Calculated properties

When monoclinic CsKCAs2 (Cm) (superlattice with a 3 + 3 repeat) is calculated with DFT-LDA (remark: doubtful: it includes the strain energy of another functional's geometry), the E_form is 0.11 eV per atom.
When orthorhombic SrNiRuSiGe (Imm2) (superlattice with a 3 + 3 repeat) is calculated with r2SCAN meta-GGA, the mean separation ⟨d⟩ between silicon and its 4 closest neighbors is 2.338 angstrom.
We ran DFT-LDA on a sheet of NiTe (parallel-stacked bilayer with Te directly above non-interfacial Te) and found that its average DOS within approximately ±0.2 eV of the Fermi level is 0.798 states/eV per atom.
When LaNiSiN (P4/nmm) is calculated with r2SCAN+rVV10, the volume is 15.1 Å^3/atom.
When orthorhombic ordered Hf0.5Ti0.5Nb2 (Amm2) (superlattice with a 1 + 1 repeat) is calculated with PET-OMat-S (machine-learned potential), the volume is 18.8 Å^3/atom.
We ran rVV10 on monoclinic USbAsO6 (C2/m) (superlattice with a 2 + 2 repeat) and found that its hole effective mass (harmonic mean over directions) is 1.772 m0.
When orthorhombic MoNi3Cu2Pd2 (Pmm2) (superlattice with a 1 + 1 repeat) is calculated with BLYP, the average DOS within approximately ±0.4 eV of the Fermi level is 1.030 states/eV per atom.
We ran r2SCAN meta-GGA on monoclinic Nb2V2CrMoAl2 (Pm) (superlattice with a 1 + 1 repeat) (remark: doubtful) and found that its DOS spin polarization near EF is 0.20 % and its maximum local spin moment is 2.236 Bohr magnetons.
When monoclinic Nb2NiPtGe2 (P21/c) (superlattice with a 2 + 2 repeat) is calculated with r2SCAN meta-GGA, the density ρ is 10.72 g/cm^3, the average nearest-neighbor distance is 2.472 angstrom, the lattice parameter along the a axis is 7.659 angstrom, the b is 7.391 angstrom, the lattice parameter c is 6.402 angstrom and the lattice angle β of the conventional cell is 90.12 °.
We ran BEEF-vdW on orthorhombic Sr2SiGeO6 (Pmma) (superlattice with a 2 + 2 repeat) and found that its me* is 0.21 m0.
We ran PET-OMat-S (machine-learned potential) on monoclinic Ni2GaSnAl (P2/m) (superlattice with a 1 + 1 repeat) and found that its arithmetic mean of the Voigt and Reuss shear moduli is 56.99 GPa, its Hill Young's modulus EH is 146.6 GPa, its Hill-averaged Poisson ratio is 0.286, its polycrystalline longitudinal sound velocity is 5.138 km/s, its aggregate shear-wave velocity VS is 2.813 km/s and its θD^el is 375.8 K.
We ran HSE06 hybrid DFT on rhombohedral MgZnC2N4 (R-3m) (superlattice with a 2 + 2 repeat) (remark: doubtful) and found that its hole effective mass (harmonic mean over directions) is 1.698 m0.
When hexagonal YTaN2 (P63/mmc) is calculated with TM, the calculated band gap is 0.00 eV.
We ran HSE06 hybrid DFT on hexagonal TaTi (P-6m2) (superlattice with a 3 + 3 repeat) and found that its calculated band gap is 0.00 eV.
We ran HSE06 hybrid DFT on trigonal Ag2SnAs2 (P-3m1) and found that its calculated band gap is 0.00 eV.
When tetragonal LaVN2 (P4/mmm) is calculated with HSE06 hybrid DFT, the E_form is -1.22 eV per atom.